First-principles data

1. FE Hf$_{0.5}$Zr$_{0.5}$O$_2$(001) (Pca2_1) between (001)-oriented iridium plates with no voltage across them, thickness = 8 cation planes, ordered alloy configuration, misfit strain applied to the fcc Ir electrodes, abrupt interfaces and a single domain assumed, polarization w.r.t. nonpolar cubic fluorite: r²SCAN+rVV10 (remark: not checked against measurements; the electrode is strained by up to 7.4%; an electrode reconstructed) out-of-plane electric field in the film (negative if it opposes the polarization) 2.7 MV/cm
2. short-circuited Al(111)/wurtzite AlN(0001)/Al(111) capacitor, single-domain film of 8 cation layers, abrupt interfaces, fcc-Al coherently strained to the film: PBEsol on r²SCAN+rVV10 geometries (remark: not checked against measurements; an electrode reconstructed) out-of-plane electric field in the film (negative if it opposes the polarization) 0.4 MV/cm
3. zero-bias MIM junction of FE Hf$_{0.5}$Zr$_{0.5}$O$_2$(001) (Pca2_1) with W(110) on both sides, film thickness 8 cation layers, ordered cations, bcc W constrained to the film's in-plane lattice, abrupt junctions, one domain, P vs. cubic fluorite, top interface fully Al-substituted in its last cation plane and deficient by 1/2 O per cation of that plane, P toward the bottom electrode: RPBE on r²SCAN+rVV10 geometries (remark: not checked against measurements) out-of-plane electric field in the film (negative if it opposes the polarization) -2.4 MV/cm
4. short-circuited TiN(111)/Hf$_{0.5}$Zr$_{0.5}$O$_2$(001)/TiN(111) capacitor with a polar Pca2_1 film and Ti-terminated electrodes, monodomain ordered-alloy film 8 cation layers thick, rock-salt TiN strained into registry with it, atomically sharp interfaces, cubic fluorite taken as zero polarization, F added to the top interface at 1/2 per outermost cation, P$_{up}$ state (toward the top electrode): r²SCAN+rVV10 (remark: not checked against measurements; sensitive to spin) out-of-plane electric field in the film (negative if it opposes the polarization) -1.1 MV/cm
5. P4mm BaTiO$_3$(001) slab between two SrO-terminated SrRuO$_3$(001) electrodes held at the same potential, 17 cation layers, TiO$_2$-terminated, -0.6% biaxial strain, cubic perovskite SrRuO$_3$ strained to match the film, abrupt interfaces, single domain: PBEsol on r²SCAN+rVV10 geometries (remark: not checked against measurements; sensitive to spin; a band edge may be pinned at the Fermi level) out-of-plane electric field in the film (negative if it opposes the polarization) -2.5 MV/cm
6. (001)-oriented m-HfO$_2$ (P21/c) between two tungsten (110) electrodes shorted to each other, 8 cation planes thick, clamped to the polar phase's lattice, twofold axis a along the polar phase's long axis, bcc W strained to fit the film, abrupt single-domain model: RPBE on r²SCAN+rVV10 geometries (remark: not checked against measurements) out-of-plane electric field in the film (magnitude) 0.1 MV/cm
7. a shorted capacitor of wurtzite AlN (0001) between Ru(0001) electrodes, 8 cation planes thick, hcp Ru strained to fit the film, abrupt single-domain model: self-consistent HSE06 on r²SCAN+rVV10 geometries (remark: not checked against measurements; sensitive to the k-mesh; a hybrid is unreliable in the metal) out-of-plane electric field in the film (negative if it opposes the polarization) 0.2 MV/cm
8. (0001)-oriented wurtzite AlN between short-circuited (110)-oriented RuAl electrodes, thickness = 8 cation planes, misfit strain applied to the CsCl-type RuAl electrodes, abrupt interfaces and a single domain assumed: r²SCAN+rVV10 (remark: not checked against measurements; the electrode is strained by up to 6.2%; an electrode reconstructed) out-of-plane electric field in the film (negative if it opposes the polarization) 2.0 MV/cm
9. wurtzite-type GaN(0001) capacitor with Ta-terminated TaC(111) electrodes at zero bias, 8-cation-layer monodomain film, rock-salt TaC electrodes strained to match it: r²SCAN+rVV10 (remark: not checked against measurements; an interface reacted; a band edge is near the Fermi level in r2SCAN+rVV10, so carriers may spill into the film) out-of-plane electric field in the film (negative if it opposes the polarization) -1.7 MV/cm
10. zero-bias MIM junction of FE Hf$_{0.5}$Zr$_{0.5}$O$_2$(111) (Pca2_1) with Ru(0001) on both sides, abrupt monodomain MFM stack, ordered alloy of 6 cation layers, hcp Ru strained to the ferroelectric, 1/2 additional H per terminal cation at the top electrode, P taken relative to cubic fluorite and pointing toward that electrode: r²SCAN+rVV10 (remark: not checked against measurements) out-of-plane electric field in the film (negative if it opposes the polarization) 0.6 MV/cm
11. shorted capacitor with tetragonal (P42/nmc) HfO$_2$(100) meeting the terminal Ti plane of TiN(111) at both interfaces, 8 cation planes thick, clamped to the polar phase's lattice, pseudocubic indices, fourfold axis in the plane along the polar phase's long axis, rock-salt TiN strained to fit the film, abrupt single-domain model: PBEsol on r²SCAN+rVV10 geometries (remark: not checked against measurements) out-of-plane electric field in the film (magnitude) 0.0 MV/cm
12. a shorted capacitor of polar (Pca21) ZrO2 (001) between Rh(111) electrodes, 8 cation planes thick, fcc Rh strained to fit the film, abrupt single-domain model, polarization counted from cubic fluorite: TASK on r²SCAN+rVV10 geometries (remark: not checked against measurements) out-of-plane electric field in the film (negative if it opposes the polarization) 2.4 MV/cm
13. wurtzite-type Al$_{0.67}$Sc$_{0.33}$N(0001) capacitor with Hf-terminated HfN(111) electrodes at zero bias, ferroelectric: 8 cation layers, single domain, ordering: zigzag minority-cation chains, electrodes: rock-salt HfN strained to the ferroelectric, interfaces: abrupt: PBEsol on r²SCAN+rVV10 geometries (remark: not checked against measurements; a band edge is near the Fermi level in r2SCAN+rVV10, so carriers may spill into the film) out-of-plane electric field in the film (negative if it opposes the polarization) -2.3 MV/cm
14. a shorted capacitor of polar (Pca21) ZrO2 (001) between N-ended MoN(0001) electrodes, 8 cation planes thick, NiAs-type MoN strained to fit the film, abrupt single-domain model, polarization counted from cubic fluorite: LDA on r²SCAN+rVV10 geometries (remark: not checked against measurements; the electrode is strained by up to 7.6%; an electrode reconstructed) out-of-plane electric field in the film (negative if it opposes the polarization) 7.7 MV/cm
15. short-circuited capacitor of tetragonal P4mm PbTiO$_3$(001) with Ru-terminated RuAl(001) electrodes, PbO-terminated film of 17 cation planes, RuAl electrodes (CsCl structure) coherently strained to the film, sharp interfaces, monodomain: r²SCAN+rVV10 (remark: not checked against measurements; the electrode is strained by up to 8.0%) out-of-plane electric field in the film (negative if it opposes the polarization) 0.6 MV/cm
16. P4mm KNbO$_3$(001) slab between two SrO-terminated SrRuO$_3$(001) electrodes held at the same potential, thickness 17 cation planes, terminated by NbO$_2$, SrRuO$_3$ in the cubic perovskite structure strained to match the ferroelectric, abrupt junctions, single-domain state: PBEsol on r²SCAN+rVV10 geometries (remark: not checked against measurements; carriers spilled into the film in r2SCAN+rVV10, so barriers and fields reflect a pinned band edge, not the interface) out-of-plane electric field in the film (negative if it opposes the polarization) -1.6 MV/cm